According to r²SCAN, Co_Al in alpha-Al2O3 (neutral charge state) has a Co–O interatomic distance (3 closest O neighbours) of 1.92 Å, a longitudinal force constant ΦL(Co–O) for the 3 O atoms nearest to Co of 8.0 eV/Å², an interatomic distance r between Co and its 4th–6th closest O atoms of 1.93 Å and a bond-stretching force constant k between Co and its 4th through 6th closest O atoms of 6.8 eV/Å². According to PBEsol, Co on In's site in bixbyite In2O3 (Ia-3) (S6-symmetric In site, neutral) has a Co–O interatomic distance (6 closest O neighbours) of 1.97 Å and a longitudinal force constant ΦL(Co–O) for the 6 O atoms nearest to Co of 3.0 eV/Å². At the HSE06 level, Co on Ga's site in ZnInGaO4 (R3m) (ordered model, neutral, 2 unpaired electrons) shows a minimum cobalt–oxygen separation r_min of 1.86 Å, a radial force constant of the shortest Co–O pair of 8.5 eV/Å², a distance from Co to each of its 2nd to 4th closest O neighbours of 1.93 Å, a bond-stretching force constant between cobalt and each of its 2nd to 4th closest oxygen atoms of 5.5 eV/Å², a separation between cobalt and its 5th closest neighboring oxygen atom of 1.93 Å and a spring constant along the line from cobalt to the 5th closest oxygen atom of 6.2 eV/Å².